Task: estimate the DFT (r2SCAN) result for Co$_3$Al$_2$Si (cobalt aluminum silicide) (space group No. 164).
Answer: density of states N(E) averaged over approximately E$_F$ ± 0.2 eV 0.325 states/eV per atom, DOS spin polarization near E$_F$ 56.19 % and maximum local spin moment 0.656 Bohr magnetons

Task: estimate the SevenNet-l3i5 (machine-learned potential) result for CuAu6In2 (space group C2/m).
Answer: ΔE$_f$ -0.11 eV/atom

Task: estimate the vdW-DF-cx result for Re3Ge (space group I4/mmm) (on the lattice of Mn3Ge).
Answer: density of states N(E) averaged over approximately E$_F$ ± 0.2 eV 0.822 states/eV per atom and average v$_F$ 5.302 10⁵ m/s

Q: What does PET-OMat-S (machine-learned potential) give for intermetallic Pt$_3$Ni$_2$CuAl$_6$ (space group No. 65) (-2.25% biaxial strain in the (001) plane)?
A: The V/N is 13.6 Å3/atom.